DFT results

PBE+D3(BJ) predicts that a neutral vacancy on the Se sublattice (V<sub>Se</sub>) (site 5 of 9) in Hf<sub>4</sub>ZrSe<sub>9</sub>Te in No. 156 (45-atom supercell) has a mean outward shift of the defect site's first shell of neighbours of 0.300 Å and a largest shift of a host atom of 0.324 Å.
DFT (PBEsol) predicts that Mg<sub>3</sub>Zn<sub>5</sub>Te<sub>8</sub> in No. 8 has a hole mass (harmonic mean over directions) of 0.284 m_e.
DFT (PBE) predicts that a (11-20)-oriented surface of Al<sub>2</sub>CS in No. 166 (6.4-Å-thick slab) has an ionization potential of 4.69 eV.
r2SCAN meta-GGA predicts that Ti2S3Se in P3m1 has a density of states within about 0.4 eV of the Fermi level of 0.165 states/eV per atom.
BLYP gives Hf<sub>4</sub>Se<sub>3</sub>S<sub>5</sub> in No. 8 (remark: doubtful: it includes the strain energy of another functional's geometry) a formation energy of -1.57 eV per atom.
DFT (PBEsol) predicts that the (001) surface of CoAl5 in P2/m (13.0 Å film) has a surface energy of 1.11 J/m².
PET-OMat-S (machine-learned potential) predicts that WMoN<sub>2</sub> in No. 156 (remark: without LO-TO splitting) has a highest zone-center phonon frequency of 671 cm⁻¹.
DFT (PBE) gives a substitutional Si impurity at the N site (Si<sub>N</sub>) in NbN in No. 109 (1-in-18 replacement) a lattice constant a of 2.936 Å, a lattice constant c of 10.45 Å, a mean distance from the doped site to its 6 nearest neighbours of 2.384 Å and a change in volume per atom of 2.983 %.
DFT (PBEsol) predicts that AlGa<sub>3</sub>O<sub>6</sub> in No. 8 has a volume of 10.2 Å³ per atom.
PET-OMAD-S (machine-learned potential) gives the (010) surface of Ca2PbO4 in Pbam (9.9 Å film) a surface energy of 1.07 J/m².
DFT (PBEsol) predicts that a neutral vacancy on the Hf sublattice (V<sub>Hf</sub>) in Pb<sub>2</sub>HfTiO<sub>6</sub> in No. 99 (40-atom supercell) has a mean outward shift of the defect site's first shell of neighbours of 0.148 Å and a largest shift of a host atom of 1.625 Å.
HSE06@PBE gives the (100) surface of monoclinic InGaO3 in C2/m (19.1 Å film) (remark: doubtful: the step to a band edge, which was taken from another method's bands, may not hold here) a calculated band gap of 3.34 eV. As measured, bulk InGaO3 (β-Ga2O3 type, C2/m) has a band gap of 3.3 eV (approximate).
MACE-MPA-0 (machine-learned potential) predicts that a neutral O interstitial defect (O<sub>i</sub>) in Hf<sub>2</sub>Ge in No. 140 (24-atom host supercell, Hf-rich regime) has a formation energy of -4.43 eV.
DFT (PBEsol) predicts that Ti<sub>2</sub>SiO<sub>6</sub> in No. 5 has a highest zone-centre vibration of the computed cell of 1049 cm⁻¹ and an energy of mixing from SiO2 and TiO2 in the P3221 structure of 4.522 meV/atom.
DFT (PBE) gives Sr<sub>4</sub>Sn<sub>2</sub>BiSbP<sub>4</sub> in No. 107 a volume of 29.5 Å³ per atom.
RPBE gives SnPbSi<sub>2</sub>Ge<sub>4</sub> in No. 8 a formation energy of 0.13 eV per atom.
DFT (PBEsol) predicts that a (100)-oriented surface of TaSiAs in No. 129 (8.7-Å-thick slab) has a density of states within about 0.2 eV of the Fermi level of 0.477 states/eV per atom.
DFT (PBEsol) gives a (010)-oriented surface of SiGe<sub>2</sub>N<sub>4</sub> in No. 11 (7.6-Å-thick slab) an electron affinity of 5.00 eV.
SCAN gives Sn3SiGe3C in P3m1 (remark: doubtful: it includes the strain energy of another functional's geometry) a formation energy of 0.56 eV per atom.
PW91 predicts that a neutral vacancy on the Te sublattice (V<sub>Te</sub>) (6-fold site) in a sheet of Sb<sub>2</sub>Te<sub>3</sub> (biaxial strain ε<sub>∥</sub> = -2%, cell size 45 atoms) (remark: doubtful) has a net spin moment of the cell of 0.500 μB and a largest spin moment on one atom of 0.049 μB.
DFT (PBEsol) gives a neutral Cr vacancy in Cr2GaC MAX phase in P63/mmc (32-atom cell) a mean outward shift of the defect site's first shell of neighbours of -0.076 Å and a largest shift of a host atom of 0.079 Å.
MACE-MPA-0 (machine-learned potential) predicts that CoNiCu<sub>2</sub> in No. 47 (remark: without LO-TO splitting) has a highest zone-center phonon frequency of 249 cm⁻¹.
r2SCAN meta-GGA gives a 2D sheet of BaSrF<sub>2</sub>I<sub>2</sub> an electron affinity of 2.07 eV.
r2SCAN meta-GGA gives a (001)-oriented surface of LiAg<sub>2</sub> in No. 10 (20.2-Å-thick slab) a density of states within about 0.2 eV of the Fermi level of 0.286 states/eV per atom.